Simulation summary

DFT (r2SCAN) run on rhombohedral SrSnTe2 (strontium tin telluride) (No. 166) finished: lattice constant a = 4.635 Å, lattice constant c = 22.90 Å, density = 5.394 g/cm³, mean distance to the nearest neighbour = 3.263 Å
DFT (PBEsol) run on orthorhombic EuLaZnIn intermetallic (No. 44) finished: lattice constant a = 5.370 Å, lattice constant b = 5.370 Å, lattice constant c = 7.580 Å, density = 7.157 g/cm³, mean distance to the nearest neighbour = 3.286 Å, mean distance from Eu to its 8 nearest neighbours = 3.286 Å
r2SCAN+D3(BJ) run on skippenite (Bi2Se2Te), +1.5% biaxial strain in the (0001) plane finished: lattice constant a = 4.296 Å, lattice constant c = 29.30 Å, density = 7.483 g/cm³, mean distance to the nearest neighbour = 2.955 Å, shortest distance from Bi to its first shell of neighbours = 2.882 Å, longest distance from Bi to its first shell of neighbours = 3.245 Å [experiment: unstrained Bi2Se2Te (tetradymite structure, R-3m): density 7.94 g/cm³ (from X-ray cell); unstrained Bi2Se2Te (tetradymite-type, R-3m): a = 4.183, c = 29.137 Å]
DFT (r2SCAN) run on chalcopyrite CuAlS2 (I-42d), +1% uniaxial strain along [001] finished: lattice constant a = 5.274 Å, lattice constant c = 10.58 Å, density = 3.489 g/cm³, mean distance to the nearest neighbour = 2.276 Å, shortest distance from Cu to its first shell of neighbours = 2.307 Å, longest distance from Cu to its first shell of neighbours = 2.307 Å [experiment: unstrained CuAlS2 (chalcopyrite, I-42d): a = 5.323, c = 10.44 Å (298 K), density 3.47 g/cm³]
DFT (r2SCAN) run on monoclinic Zr2GaN (zirconium gallium nitride) (No. 8) finished: lattice constant a = 5.630 Å, lattice constant b = 3.250 Å, lattice constant c = 7.306 Å, density = 6.842 g/cm³, mean distance to the nearest neighbour = 2.427 Å, mean distance from Zr to its 3 nearest neighbours = 2.268 Å
DFT (r2SCAN) run on rhombohedral CoPt3Al4 intermetallic (No. 146), at 3 GPa finished: lattice constant a = 6.785 Å, lattice constant c = 8.256 Å, density = 11.38 g/cm³, mean distance to the nearest neighbour = 2.479 Å, shortest distance from Pt to its first shell of neighbours = 2.493 Å, longest distance from Pt to its first shell of neighbours = 2.978 Å
hybrid DFT (HSE06) run on rhombohedral ScGa2Al2N5 (scandium gallium aluminum nitride) (No. 160), +0.5% biaxial strain in the (0001) plane finished: lattice constant a = 3.205 Å, lattice constant c = 39.28 Å, density = 4.396 g/cm³, mean distance to the nearest neighbour = 1.934 Å, shortest distance from N to its first shell of neighbours = 1.885 Å, longest distance from N to its first shell of neighbours = 2.123 Å
r2SCAN+D3(BJ) run on trigonal Ga5Al3TeSe7 (No. 156) finished: lattice constant a = 3.792 Å, lattice constant c = 32.63 Å, density = 4.537 g/cm³, mean distance to the nearest neighbour = 2.462 Å, shortest distance from Se to its first shell of neighbours = 2.454 Å, longest distance from Se to its first shell of neighbours = 2.467 Å